MACE-MPA-0 (machine-learned potential) gives the (100) surface of CdHgOSe in Pca21 (16.7 Å film) a surface energy σ of 0.30 J m-2.
r2SCAN+D3(BJ)-ATM gives the (010) surface of sodium platinum sulfide (Na2PtS2) in Immm, No. 71 (13.2-Å-thick slab) a surface energy σ of 0.59 J m-2.
DFT-PBEsol gives the (11-20) surface of titanium tantalum carbide (TiTaC) in P3m1, No. 156 (4.6-Å-thick slab) a surface energy σ of 3.21 J m-2.
HSEsol+SOC predicts that the (110) surface of Mg2YAg in F-43m (12.4 Å film) (remark: doubtful: it includes the strain energy of another functional's geometry) has a surface energy σ of 1.03 J m-2.
PET-OMat-S+D3(BJ) (machine-learned potential) predicts that the (010) surface of Sc3Cu intermetallic in Pnma, No. 62 (13.0-Å-thick slab) (remark: doubtful) has a surface energy σ of 1.73 J m-2.
DFT-r2SCAN gives the (110) surface of rubidium aluminum sulfide (RbAlS2) in Ama2, No. 40 (5.2-Å-thick slab) a surface energy σ of 0.52 J m-2.
HSE03 predicts that the (100) surface of CoNi3Cu2 intermetallic in Pmn21, No. 31 (3.7-Å-thick slab) (remark: doubtful: it includes the strain energy of another functional's geometry) has a surface energy σ of 1.63 J m-2.
DFT-PBEsol predicts that the (001) surface of niobium selenide (Nb5Se4) in I4/m, No. 87 (5.1-Å-thick slab) has a surface energy σ of 1.52 J m-2.
LAK predicts that Pb3S2Se (100) in Immm, No. 71 (10.5-Å-thick slab) (remark: doubtful: it includes the strain energy of another functional's geometry) has a surface energy σ of 0.50 J m-2.
r2SCAN+D3(BJ)-ATM predicts that the (100) surface of strontium tantalum oxide (Sr2TaO4) in I4/mmm, No. 139 (4.0-Å-thick slab) has a surface energy σ of 0.99 J m-2.
DFT-PBEsol gives the (101) surface of silver bismuth fluoride (AgBiF4) in P4/mmm, No. 123 (13.0-Å-thick slab) a surface energy σ of 0.27 J m-2.
DFT-PBEsol gives the (010) surface of Y6BiSe5 in C2/m (18.4 Å film) a surface energy σ of 0.98 J m-2.
DFT-HSE06 predicts that the (11-20) surface of scandium hafnium nitride (ScHfN) in P3m1, No. 156 (6.4-Å-thick slab) (remark: doubtful: it includes the strain energy of another functional's geometry) has a surface energy σ of 1.93 J m-2.
DFT-r2SCAN gives ordered In0.6Ga0.4As0.4Sb0.6 (11-20) in R3m, No. 160 (8.8-Å-thick slab) a surface energy σ of 0.48 J m-2.
DFT-r2SCAN gives the (001) surface of PtNi2 intermetallic in I41/amd, No. 141 (5.5-Å-thick slab) a surface energy σ of 2.09 J m-2.
mBEEF predicts that the (100) surface of francium cadmium phosphide (FrCdP) in P4/nmm, No. 129 (15.7-Å-thick slab) (remark: doubtful: it includes the strain energy of another functional's geometry) has a surface energy σ of 0.34 J m-2.
r2SCAN+rVV10 predicts that SrZnOTe (100) in Cmc21, No. 36 (8.5-Å-thick slab) (remark: doubtful: it includes the strain energy of another functional's geometry) has a surface energy σ of 0.56 J m-2.
DFT-HSE06 gives Mo4GaGeC2 (11-20) in P-6m2, No. 187 (4.6-Å-thick slab) (remark: doubtful: it includes the strain energy of another functional's geometry) a surface energy σ of 2.22 J m-2.
DFT-HSE06 predicts that D019 MoIr3 (0001) (4.4-Å-thick slab) (remark: doubtful: it includes the strain energy of another functional's geometry) has a surface energy σ of 2.78 J m-2.
DFT-r2SCAN predicts that the (010) surface of scandium hafnium palladium germanide (Sc2HfPd3Ge3) in Amm2, No. 38 (11.6-Å-thick slab) has a surface energy σ of 1.75 J m-2.
r2SCAN+SOC gives the (100) surface of MgLaGa2Al intermetallic in I-4m2, No. 119 (4.3-Å-thick slab) (remark: doubtful: it includes the strain energy of another functional's geometry) a surface energy σ of 1.08 J m-2.
DFT-HSE06 gives the (110) surface of Y2ScCu3 in P4/mmm (9.5 Å film) (remark: doubtful: it includes the strain energy of another functional's geometry) a surface energy σ of 1.17 J m-2.
SevenNet-l3i5 (machine-learned potential) predicts that the (001) surface of NbPtAu intermetallic in Cmcm, No. 63 (11.6-Å-thick slab) has a surface energy σ of 1.32 J m-2.
PBEsol+SOC gives the (110) surface of CeSb in Fm-3m (13.3 Å film) a surface energy σ of 1.15 J m-2.
DFT-PBEsol predicts that ordered SrSe0.8Te0.2 (001) in I4/m, No. 87 (6.3-Å-thick slab) has a surface energy σ of 0.36 J m-2.
DFT-PBEsol gives the (010) surface of rubidium mercury indium telluride (RbHg2InTe4) in I222, No. 23 (8.8-Å-thick slab) a surface energy σ of 0.11 J m-2.
DFT (LDA) gives the (100) surface of sodium calcium bismuth hydride (NaCa3Bi2H) in Immm, No. 71 (9.2-Å-thick slab) (remark: doubtful: it includes the strain energy of another functional's geometry) a surface energy σ of 0.88 J m-2.
DFT (LDA) predicts that the (110) surface of beryllium cadmium selenide (BeCdSe2) in I-42d, No. 122 (8.0-Å-thick slab) (remark: doubtful: it includes the strain energy of another functional's geometry) has a surface energy σ of 0.65 J m-2.
DFT-HSE06 gives the (10-11) surface of Ti7Ni6 intermetallic in R-3m, No. 166 (4.1-Å-thick slab) (remark: doubtful: it includes the strain energy of another functional's geometry) a surface energy σ of 2.38 J m-2.
r2SCAN+rVV10 gives the (10-10) surface of scandium silver telluride (Sc6AgTe2) in P-62m, No. 189 (13.5-Å-thick slab) a surface energy σ of 1.14 J m-2.
DFT-r2SCAN gives the (010) surface of W6Mo intermetallic in Fmmm, No. 69 (8.9-Å-thick slab) a surface energy σ of 3.46 J m-2.
DFT-r2SCAN predicts that the (10-10) surface of scandium gallium aluminum oxide (ScGaAl2O6) in P-3m1, No. 164 (8.2-Å-thick slab) has a surface energy σ of 1.33 J m-2.